First-principles data

Formula	System	Theory	Remark	Energy relative to the bulk rutile (P42/mnm) phase and free NH3 and H2O at 0 K [meV per cation]	E_bulk(parent crystal) − E_bulk(rutile, P42/mnm) [meV per cation]
freestanding anatase (I41/amd) TiO2 (100) slab with 8 cation layers	2×1 cell of area 72 Å², 4 O on each side replaced one-for-one with NH	PBEsol on r2SCAN+rVV10 geometries	not checked against measurements; these methods wrongly put other TiO2 phases below rutile	348.9	-63.4